First-principles data

At the DFT-PBEsol level, a slab model of the (001) surface of In4Ni4Ca3 (~8 Å thick, indexed on the ordered crystal's axes) shows a calculated electronic band gap of 0.0 eV.
At the r²SCAN+rVV10+SOC level, the (001) surface of Hf2Ta3 (space group C2/m) (14.5 Å film) shows a calculated electronic band gap of 0.0 eV.
According to DFT-HSE06, the (0001) facet of Au6GeBi2 (space group P-3m1, trigonal) (11.6 Å thick) has a calculated electronic band gap of 0.0 eV.
At the vdW-DF3-opt2 level, Nb6CN2 (space group P-31m, trigonal) shows a calculated electronic band gap of 0.0 eV.